* Sn3Ge2Si3 in Cm: SG4 volume 26 Å³ per atom
* AlGa3As3P in #160: PET-MAD-S 1.6 (machine-learned potential) volume 22 Å³ per atom
* SnRu3Zr2 in #164: r2SCAN-L theoretical smallest direct gap 0.193 eV
* PdTi5 in #65, under uniaxial strain of +3% in the [100] direction: MACE-MPA-0 (machine-learned potential) lowest optical phonon at the zone centre (negative if imaginary) 40.99 cm⁻¹
* Mg3RbCs2H9 in #166: LC-ωPBE volume 16 Å³ per atom
* Nb4ZnC2P in P-6m2: AM05 volume 14 Å³ per atom
* Ti4Ta2C3 in #156: SevenNet-0 (machine-learned potential) formation energy -0.7 eV per atom
* VTaB4 in #191: PET-OMAD-S (machine-learned potential) formation energy -0.7 eV per atom
* AlCoSb in #216: SevenNet-l3i5 (machine-learned potential) formation energy -0.4 eV per atom
* Au4Sr7Ba in #156: SevenNet-l3i5 (machine-learned potential) shear modulus (Hill average) 8.27 GPa, Young's modulus (Hill average) 22.08 GPa, highest zone-centre vibration of the computed cell 109.1 cm⁻¹, energy of mixing from Ba2Au and Sr2Au in the P-3m1 structure 4.055 meV/atom, Poisson's ratio (Hill average) 0.335, longitudinal speed of sound in a polycrystal 2.661 km/s
* ZnCdMgSe3 in #160, using the MgCdZnS3 cell parameters: DFT-r2SCAN (remark: without LO-TO splitting) highest zone-center phonon 363 cm⁻¹
* InMg2 in #59: MACE-MPA-0 (machine-learned potential) volume 23 Å³ per atom